When NbNi3 in Pm-3m is calculated with r2SCAN+SOC, the mean density of states in a window of roughly ±0.2 eV centred on E_F is 1.474 states/eV per atom, the maximum site-projected spin moment is 0.318 μ_B and the maximum on-site orbital magnetic moment (absolute value) is 0.025 μ_B.
We ran optB86b-vdW on ordered GaP0.5Sb0.5 in No. 160 and found that its mean density of states in a window of roughly ±0.2 eV centred on E_F is 0.047 states/eV per atom.
When K2SnNbO6 in Fm-3m is calculated with MVS, the mean density of states in a window of roughly ±0.2 eV centred on E_F is 0.505 states/eV per atom.
We ran HISS+SOC on LaCuGa2Al intermetallic in No. 44 and found that its mean density of states in a window of roughly ±0.2 eV centred on E_F is 0.216 states/eV per atom.
When SnV3CGe3 in P3m1 (on the lattice of SnSi3CGe3) is calculated with AM05, the mean density of states in a window of roughly ±0.2 eV centred on E_F is 1.039 states/eV per atom, the degree of spin polarisation around E_F is 29.67 % and the maximum site-projected spin moment is 1.128 μ_B.
We ran SCAN on Ti2InB6 in R-3m and found that its mean density of states in a window of roughly ±0.2 eV centred on E_F is 0.195 states/eV per atom.
We ran MS0 on Ca3PN3 in No. 123 and found that its mean density of states in a window of roughly ±0.2 eV centred on E_F is 0.365 states/eV per atom.
When delta-Al3Ni2 in P-3m1 (+1.5% shear strain between [0001] and [11-20]) is calculated with AM05, the mean density of states in a window of roughly ±0.2 eV centred on E_F is 0.265 states/eV per atom.
When HfPSe in No. 71 is calculated with optB88-vdW, the mean density of states in a window of roughly ±0.2 eV centred on E_F is 0.187 states/eV per atom.
When Sc3PTe2 in No. 139 is calculated with PBEsol, the mean density of states in a window of roughly ±0.2 eV centred on E_F is 0.433 states/eV per atom, the arithmetic mean of the Voigt and Reuss shear moduli is 41.97 GPa, the E_Hill is 105.2 GPa, the C11 is 135.6 GPa, the C12 is 63.35 GPa and the C13 is 39.72 GPa.
When Pt5IrGe2Si in No. 38 is calculated with OFR2, the mean density of states in a window of roughly ±0.2 eV centred on E_F is 0.293 states/eV per atom.
We ran PBEsol on ordered Ge0.5Sn2.5C in No. 25 and found that its mean density of states in a window of roughly ±0.2 eV centred on E_F is 0.236 states/eV per atom.
We ran r2SCAN+SOC on Ag3Cu in I4/mmm and found that its mean density of states in a window of roughly ±0.2 eV centred on E_F is 0.269 states/eV per atom and its average Fermi velocity is 13.20 10⁵ m/s.
When BaLaPd2 intermetallic in No. 123 is calculated with r2SCAN, the mean density of states in a window of roughly ±0.2 eV centred on E_F is 0.527 states/eV per atom, the average Fermi velocity is 4.904 10⁵ m/s, the ħω_p (directional average) is 4.164 eV, the Drude ħω_p (ab-plane component) is 4.482 eV, the intraband plasma energy for polarisation parallel to the c axis is 3.443 eV and the directionally averaged resistivity–mean free path product is 16.79 10⁻¹⁶ Ω m².
When Ta4CN in No. 119 is calculated with r2SCAN, the mean density of states in a window of roughly ±0.2 eV centred on E_F is 0.718 states/eV per atom, the ħω_p (directional average) is 3.824 eV, the Drude ħω_p (ab-plane component) is 4.195 eV, the intraband plasma energy for polarisation parallel to the c axis is 2.945 eV, the directionally averaged resistivity–mean free path product is 11.71 10⁻¹⁶ Ω m² and the ρλ perpendicular to the c-axis is 9.892 10⁻¹⁶ Ω m².
We ran SG4 on ScAlSn intermetallic in No. 139 and found that its mean density of states in a window of roughly ±0.2 eV centred on E_F is 0.468 states/eV per atom.
We ran HSE06 on Mg2WPt3 intermetallic in No. 123 and found that its mean density of states in a window of roughly ±0.2 eV centred on E_F is 0.292 states/eV per atom.
We ran PBEsol on Sn4S5 (tin sulfide) in No. 87 and found that its mean density of states in a window of roughly ±0.2 eV centred on E_F is 0.420 states/eV per atom.
When BaLa2Zn2 in Cmmm (on the lattice of BaCa2Zn2) is calculated with HSE12s, the mean density of states in a window of roughly ±0.2 eV centred on E_F is 1.544 states/eV per atom.
We ran r2SCAN on LaAu2Ag2 intermetallic in No. 139 and found that its mean density of states in a window of roughly ±0.2 eV centred on E_F is 0.418 states/eV per atom, its ħω_p (directional average) is 4.885 eV, its Drude ħω_p (ab-plane component) is 4.446 eV, its intraband plasma energy for polarisation parallel to the c axis is 5.661 eV, its directionally averaged resistivity–mean free path product is 15.44 10⁻¹⁶ Ω m² and its ρλ perpendicular to the c-axis is 18.40 10⁻¹⁶ Ω m².
We ran HSE06 on Nb2Cu in P4/nmm (on the lattice of Nb2Au) and found that its mean density of states in a window of roughly ±0.2 eV centred on E_F is 0.592 states/eV per atom.
When RhSb in P63/mmc is calculated with BEEF-vdW, the mean density of states in a window of roughly ±0.2 eV centred on E_F is 0.532 states/eV per atom and the average Fermi velocity is 6.727 10⁵ m/s.
We ran PBEsol on Al5P3Bi2 in No. 160 (on the lattice of Al5P3Sb2) and found that its mean density of states in a window of roughly ±0.2 eV centred on E_F is 0.108 states/eV per atom.
When Ir3Au intermetallic in No. 166 (+1% biaxial strain in the (0001) plane) is calculated with r2SCAN, the mean density of states in a window of roughly ±0.2 eV centred on E_F is 0.883 states/eV per atom, the average Fermi velocity is 5.441 10⁵ m/s, the strain-induced change in total energy is 5.705 meV per atom and the average of the two in-plane principal stresses (tension taken as positive) is 5.846 GPa.